Calculations on a sheet of Ge2Sb4SeTe7 (Cm) (2 layers) with r²SCAN (remark: doubtful) yield an electron affinity of 4.20 eV.

With GGA-PBE, we obtain for a neutral In-on-Bi antisite in a sheet of BiInSe3 (35-atom cell) (remark: doubtful) an electron affinity of 4.55 eV.

With GGA-PBE, we obtain for the bismuth antimonate(0 1 0) surface (Cmmm) (14.9 Å thin film) an electron affinity of 4.76 eV.

Calculations on the LaSO(1 1 0) surface (Cmce) (10.7 Å thin film) with PBEsol+D3(BJ) yield an electron affinity of 1.88 eV.